bare (0001)-oriented slab of hexagonal La2O3, surface O atom (bonded to 4 La; 0.9 Å below the adsorbate-free surface's top heavy atom) beside reacted SiMe3Cl (split into C3H9Si (on O) and Cl (on La)), adsorbed at a surface density of 0.83 × 10¹⁴ per cm² by HSE06 ΔSCF on r2SCAN+rVV10 geometries (remark: its lab check passed, but had no case like this; the substrate's O line converged slowly; other products may be lower; a little less sure, as it converged slowly) → EB(O 1s) − EB(substrate O 1s) -0.07 eV
amorphous In-Ga-Zn-O (In:Ga:Zn = 4:1:1), O atom (neighbours In at 2.10 Å (which has 6 O), In at 2.22 Å (6 O), In at 2.24 Å (6 O), In at 2.30 Å (5 O); 2.74 Å from the defect) at an O vacancy holding one H (charge -1; as H on metal; the missing O was bonded to 4 In; nearest metals In at 1.9 Å, In at 1.9 Å, In at 2.2 Å, In at 2.7 Å and In at 3.9 Å) by r2SCAN ΔSCF (remark: not checked against measurements; a learned potential made the glass; it may ionize in a larger cell; metals trap two of the electrons, and in HSE06 such forms are almost never as stable as charge +1; without the cell's charged background, about 0.2 eV higher per unit of positive charge) → O 1s BE shift vs. mean O BE of the defect-free film -0.26 eV
amorphous HfO2 surface at a coverage of 6.7 OH per nm², O atom (bonded to C; one of 2 alike) of intact adsorbed Co(CO)3(NO), adsorbed at a surface density of 0.84 × 10¹⁴ per cm² by HSE06 ΔSCF on r2SCAN+rVV10 geometries (remark: not checked against measurements; one small patch, and a learned potential made the glass; less sure, as electrons probably drifted into a level that the hole pulls down) → O 1s core-level shift (CLS) from the line of O bound to C in gas-phase Co(CO)3(NO) -0.88 eV
silicon (100) surface (2×1) whose dimers each carry one hydrogen atom and one OH group, with all the groups on the same side of the row, O atom (in a molecule with no bond to the surface; bonded to C and Si; accepting 2 H bonds from O) of intact adsorbed SiMe3(OEt), adsorbed at a surface density of 0.85 × 10¹⁴ per cm² by PBEsol ΔSCF on r2SCAN+rVV10 geometries (remark: not checked against measurements; the surface is metastable, as it has a lower form) → core-level O 1s binding-energy shift (relative to O bonded to C and Si in gaseous SiMe3(OEt)) 0.14 eV
amorphous In-Ga oxide (In:Ga = 1:5), O atom (neighbours Ga at 1.82 Å (which has 4 O), Ga at 1.89 Å (5 O), Ga at 1.89 Å (4 O); 3.89 Å from the defect) at interstitial H (charge -1; as H on metal; nearest metals Ga at 1.6 Å, Ga at 2.3 Å, Ga at 2.4 Å, Ga at 2.9 Å and In at 3.2 Å) by r2SCAN ΔSCF (remark: not checked against measurements; a learned potential made the glass; usually not the lowest form at this charge; without the cell's charged background, about 0.2 eV higher per unit of positive charge) → O 1s BE shift vs. mean O BE of the defect-free film 0.07 eV
amorphous In-Zn oxide (In:Zn = 2:1), O atom (neighbours Zn at 1.83 Å (which has 3 O), Zn at 1.97 Å (5 O), In at 2.04 Å (4 O); 2.59 Å from the defect) at an O vacancy (charge +2; the missing O was bonded to 1 In and 3 Zn; nearest metals Zn at 1.9 Å, Zn at 2.3 Å, Zn at 2.4 Å, In at 2.5 Å and In at 3.3 Å) by HSE06 ΔSCF on r2SCAN geometries (remark: not checked against measurements; a learned potential made the glass; without the cell's charged background, about 0.2 eV higher per unit of positive charge) → O 1s BE shift vs. mean O BE of the defect-free film 0.15 eV
a-Al2O3/a-In3GaZn2O8 stack, O atom (bonded to 1 H at 1.00 Å and 2 In at 2.13 to 2.23 Å; bonded to the added H; 2.2 Å into the amorphous In3GaZn2O8 from the interface) at C on O's site with added H (charge +5; 0.7 Å into the amorphous In3GaZn2O8 from the interface) in a stack by PBEsol ΔSCF on HSE06 geometries (remark: atoms' shifts narrowly missed their lab check; one small model of the interface; includes a wider rearrangement of the stack; an unsure alignment; atoms move off their sites) → O 1s binding energy shift with respect to the same atom without the defect 0.76 eV, initial-state part of the defect-induced O 1s BE shift (same atom, with vs. without the defect) 0.10 eV, final-state contribution to the O 1s core-level shift relative to the same atom without the defect 0.66 eV
bare Ti(0001), O atom (in C4MoO4; bonded to C) of reacted Mo(CO)6 (split into C4MoO4 (on Ti), C (on Ti), O (on Ti) and CO (on Ti)), coverage 0.84 per nm² by PBEsol ΔSCF on r2SCAN+rVV10 geometries (remark: not checked against measurements; other products may be lower; a charge-transfer final state, so the main line may lie higher) → O 1s XPS chemical shift (work function of the adsorbate-free surface added) from O bound to C in gas-phase molybdenum hexacarbonyl -3.28 eV